monoclinic CoB2S4O16 (P2_1/c, #14) was studied in r2SCAN+U shifted to the HSE06 gap, where its n (λ = 589 nm, E at 56° to c) equals 1.60, its refractive index at 589 nm for light polarized along b equals 1.61 and its refractive index n at 27° from [100] (λ = 589 nm) equals 1.63. CuRhSiS4 (Imma) was studied in r2SCAN shifted to the HSE06 gap, where its index of refraction along a at a wavelength of 589 nm equals 4.01, its refractive index at 589 nm for light polarized along b equals 3.86 and its index of refraction for c-polarized light (589 nm) equals 3.65. Within r2SCAN shifted to the HSE06 gap, orthorhombic InMg2SbN4 (Pmn2_1, #31) is found to have an index of refraction along a at a wavelength of 589 nm of 2.46, a refractive index at 589 nm for light polarized along b of 2.41 and an index of refraction for c-polarized light (589 nm) of 2.48. Within r2SCAN+rVV10 shifted to the HSE06 gap, K3Tb3PaS8 (R-3m) is found to have a no(589 nm) of 2.31 and an index of refraction for c-polarized light (589 nm) of 2.03. tetragonal In2ZnRbBr5 (I4/mcm, #140) was studied in r2SCAN+rVV10 shifted to the HSE06 gap, where its no(589 nm) equals 2.34 and its index of refraction for c-polarized light (589 nm) equals 2.24. Within r2SCAN shifted to the HSE06 gap with spin–orbit coupling, orthorhombic NbBiSrBaO6 (P222, #16) is found to have an index of refraction along a at a wavelength of 589 nm of 2.39, a refractive index at 589 nm for light polarized along b of 2.34 and an index of refraction for c-polarized light (589 nm) of 2.38. hexagonal GdCsO2 (P6_3/mmc, #194) was studied in r2SCAN shifted to the HSE06 gap, where its no(589 nm) equals 2.00 and its index of refraction for c-polarized light (589 nm) equals 1.95. Within r2SCAN+U+rVV10 shifted to the HSE06 gap, monoclinic V3SeBr7 (Cm, #8) is found to have a refractive index n at 40° from [100] (λ = 589 nm) of 2.39, a n (λ = 589 nm, E at 41° to c) of 2.84 and a refractive index at 589 nm for light polarized along b of 3.04. monoclinic TbPmK2Se4 (P2/m, #10) was studied in r2SCAN+rVV10 shifted to the HSE06 gap, where its RI (λ = 589 nm, ⊥ ab plane) equals 2.32, its refractive index at 589 nm for light polarized along b equals 2.51 and its index of refraction along a at a wavelength of 589 nm equals 2.51. Within r2SCAN shifted to the HSE06 gap, orthorhombic PuSm2N4 (Pbam, #55) is found to have an index of refraction along a at a wavelength of 589 nm of 3.07, a refractive index at 589 nm for light polarized along b of 3.15 and an index of refraction for c-polarized light (589 nm) of 6.48. monoclinic NpRb2Cl2F4 (C2/m, #12) was studied in r2SCAN+rVV10 shifted to the HSE06 gap, where its refractive index at 589 nm for light polarized along b equals 1.51, its index of refraction for c-polarized light (589 nm) equals 1.51 and its refractive index at 589 nm normal to the bc plane equals 1.57. triclinic C8H30N4O12P4 (P-1, #2) was studied in r2SCAN+rVV10 shifted to the HSE06 gap, where its refractive index at 589 nm for light polarized at 29° to b equals 1.62, its refractive index n at 21° from [100] (λ = 589 nm) equals 1.63 and its n (λ = 589 nm, E at 46° to c) equals 1.65. monoclinic AlGa2BiS6 (C2/c, #15) was studied in r2SCAN shifted to the HSE06 gap, where its index of refraction at 589 nm approximately perpendicular to the bc-plane equals 2.70, its refractive index at 589 nm for light polarized along b equals 2.73 and its n (λ = 589 nm, E at 7° to c) equals 2.94. Within r2SCAN shifted to the HSE06 gap, Na5UO2(HSO4)(SO4)3·H2O (P-1) is found to have a refractive index n at 33° from [100] (λ = 589 nm) of 1.60, a n (λ = 589 nm, E at 37° to c) of 1.61 and a refractive index n at 59° from [100] (λ = 589 nm) of 1.63. monoclinic ScBiAg2S4 (P2/m, #10) was studied in r2SCAN shifted to the HSE06 gap, where its refractive index n at 10° from [100] (λ = 589 nm) equals 3.38, its refractive index at 589 nm for light polarized along b equals 3.76 and its n (λ = 589 nm, E at 10° to c) equals 3.94. Within r2SCAN shifted to the HSE06 gap, triclinic CaAsO3 (P1, #1) is found to have a n (λ = 589 nm, E at 41° to c) of 1.80, a refractive index n at 53° from [100] (λ = 589 nm) of 1.88 and a refractive index at 589 nm for light polarized at 44° to b of 1.95.